Q: What does r²SCAN+rVV10 give for C13H12ClNO (P-1)?
A: The number of 2p electrons per nitrogen atom in filled states is 3.6, the occupied N 2p band centre relative to the VBM is -5.40 eV, the number of 3p electrons per chlorine atom in filled states is 5.1 and the occupied Cl 3p band centre relative to the VBM is -3.40 eV.

Q: What does r2SCAN meta-GGA give for Bi2PdZrO6 (C2)?
A: The principal EFG component Vzz at the Bi site is 20.1 ×10²¹ V/m², the η of the EFG at Bi is 0.85, the abs(CQ) for Bi is 205 MHz, the position of the highest-frequency peak in the bismuth NQR spectrum is 32.0 MHz, the principal EFG component Vzz at the Zr site is -7.04 ×10²¹ V/m² and the η of the EFG at Zr is 0.87.

Task: estimate the r²SCAN+rVV10 result for triclinic C16H14N2O4 (No. 2).
Answer: VB1–VB2 splitting 0.16 eV

Q: What does r²SCAN+rVV10 give for Rb2CeNd2Se6 (C2/m)?
A: The formation energy from the elements is -1.9 eV per atom.